Calculations on a complex of a germanium dopant on an aluminum site and a native oxygen interstitial in α-Al₂O₃ [R3̄c] (charge -1) with r²SCAN (remark: such values missed their lab check, which had only other elements) yield an Al 2p binding energy shift relative to defect-free bulk in the initial-state approximation (single atom 1.9 Å from the defect centre) of -0.06 eV, an Al 2p binding energy shift relative to defect-free bulk in the initial-state approximation (single atom 2.3 Å from the defect centre) of -0.25 eV, an Al 2p binding energy shift relative to defect-free bulk in the initial-state approximation (single atom 2.4 Å from the defect centre) of -0.24 eV, an initial-state Al 2p core-level binding-energy shift relative to the perfect crystal (single atom 3.1 Å from the defect center, lower value of the 2 inequivalent sites at that distance) of -0.08 eV and an initial-state Al 2p core-level shift (CLS, binding-energy scale) from pristine bulk for one atom in the shell 3.1 Å from the defect center, higher in value of the shell's 2 site classes of -0.02 eV.